Calculated properties

| compound | case | theory | remark | result |
|---|---|---|---|---|
| gaseous OF2⁺ | doublet, cation of: oxygen difluoride | ωB97X-D3(BJ) | - | harmonic vibrational wavenumber (mode 1 of 3, in increasing order) 602 cm-1; harmonic vibrational wavenumber (mode 2 of 3, in increasing order) 1076 cm-1; harmonic vibrational wavenumber (mode 3 of 3, in increasing order) 1190 cm-1 |
| dissociation step *CH2CH(C)C(CCH)CHC → *CH2CHC(CCH)CHC + *C on the (10-15) facet of Ru | - | r2SCAN+rVV10//rev-vdW-DF2 | the same calculation in rev-vdW-DF2 missed its lab check | energy barrier for the surface reaction from the adsorbed initial state 0.65 eV |